| Crystal | Case | Method | Remark | Bare-substrate work function [eV] |
|---|---|---|---|---|
| bare Ir(111) substrate | ordered monolayer of the phosphonic acid C12H11O3P (R-PO(OH)2 → RPO3H* + ½ H2, R = biphenyl-4-yl), 5.24 molecules/nm², 2 per cell | r2SCAN+rVV10 on rev-vdW-DF2 geometries | not checked against measurements | 5.63 |
| bare Ru(0001) substrate | ordered monolayer of the phosphonic acid C7H9O3P (R-PO(OH)2 → RPO3H* + ½ H2, R = benzyl), 3.17 molecules/nm², 1 per cell | optB88-vdW on rev-vdW-DF2 geometries | not checked against measurements; noisy by about 0.05 eV | 5.32 |
| bare Au(111) | ordered monolayer of the thiol C11H22S (R-SH → RS* + ½ H2, R = undec-10-enyl), 5.49 molecules per nm², 2 per cell | r2SCAN+rVV10 on rev-vdW-DF2 geometries | not checked against measurements; without the herringbone reconstruction | 5.28 |
| bare Re(0001) substrate | ordered monolayer of the carboxylic acid C5H10O2 (R-COOH → RCOO* + ½ H2, R = butyl), 3.81 molecules/nm², 1 per cell | optB88-vdW on rev-vdW-DF2 geometries | not checked against measurements; noisy by about 0.05 eV | 5.27 |
| bare Pd(111) | ordered monolayer of the amine C12H27N (R-NH2 → RNH2*, R = dodecyl), 3.81 molecules per nm², 1 per cell | optB88-vdW on rev-vdW-DF2 geometries | not checked against measurements; r2SCAN+rVV10's magnetism here may be an artefact; noisy by about 0.05 eV | 5.59 |
| bare Al(111) substrate | ordered monolayer of the phosphonic acid C2H7O3P (R-PO(OH)2 → RPO3H* + ½ H2, R = ethyl), 4.84 molecules/nm², 1 per cell | optB88-vdW on rev-vdW-DF2 geometries | not checked against measurements; noisy by about 0.05 eV | 4.26 |
| adsorbate-free NiAl(110) | ordered monolayer of the phosphonic acid C11H23O3P (R-PO(OH)2 → RPO3H* + ½ H2, R = undec-10-enyl), 3.46 molecules/nm², 2 per cell | optB88-vdW on rev-vdW-DF2 geometries | not checked against measurements; noisy by about 0.05 eV | 4.90 |
| bare tetragonal W2N(001), of the β-Mo2N type | ordered monolayer of the amine C18H39N (R-NH2 → RNH2*, R = octadecyl), 5.46 molecules per nm², 1 per cell | BEEF-vdW on rev-vdW-DF2 geometries | not checked against measurements | 4.18 |
| bare Ti(0001) | ordered monolayer of the amine C18H39N (R-NH2 → RNH2*, R = octadecyl), 4.49 molecules per nm², 1 per cell | rev-vdW-DF2 | not checked against measurements; r2SCAN+rVV10's magnetism here may be an artefact | 4.59 |
| bare Ta(110) substrate | ordered monolayer of the carboxylic acid C7HF5O2 (R-COOH → RCOO* + ½ H2, R = pentafluorophenyl), 3.72 molecules/nm², 2 per cell | optB88-vdW on rev-vdW-DF2 geometries | not checked against measurements; noisy by about 0.05 eV | 4.99 |
| bare RuO2(110) | ordered monolayer of the sulfonic acid C6H6O3S (R-SO3H → RSO3* + H*, R = phenyl, H* on a surface anion), 2.55 molecules per nm², 1 per cell | r2SCAN+rVV10 on rev-vdW-DF2 geometries | not checked against measurements; r2SCAN+rVV10's magnetism here may be an artefact | 5.60 |
| bare WC(0001), ending in W | ordered monolayer of the thiol C6H6S (R-SH → RS* + ½ H2, R = phenyl), 3.42 molecules/nm², 1 per cell | BEEF-vdW on rev-vdW-DF2 geometries | not checked against measurements | 5.09 |
| adsorbate-free RuAl(110) | ordered monolayer of the thiol C6H6S (R-SH → RS* + ½ H2, R = phenyl), 3.99 molecules/nm², 2 per cell | BEEF-vdW on rev-vdW-DF2 geometries | not checked against measurements; r2SCAN+rVV10's magnetism here may be an artefact | 4.91 |
| bare W(110) substrate | ordered monolayer of the phosphonic acid C18H39O3P (R-PO(OH)2 → RPO3H* + ½ H2, R = octadecyl), 4.04 molecules/nm², 2 per cell | optB88-vdW on rev-vdW-DF2 geometries | not checked against measurements; noisy by about 0.05 eV | 5.07 |
| bare Ni(111) substrate | ordered monolayer of the amine C4H11N (R-NH2 → RNH2*, R = butyl), 5.5 molecules/nm², 2 per cell | optB88-vdW on rev-vdW-DF2 geometries | not checked against measurements; noisy by about 0.05 eV | 5.38 |